Computed values

r²SCAN+rVV10//rev-vdW-DF2 run on dissociation of adsorbed Si2H6 into SiH3SiH2* and H* on Si-terminated CoSi2(111) bearing 1.8 PF3 per nm², lateral cell area: 1.12 nm² (remark: the same calculation in rev-vdW-DF2 missed its lab check on clean surfaces' barriers; the barrier may be far too high, as the top wasn't joined to the reactant; any barrier to entering the layer is left out; no saddle, as the path falls straight to the products) finished: E_max(proposed path) − E(gas-phase reactant) = -0.24 eV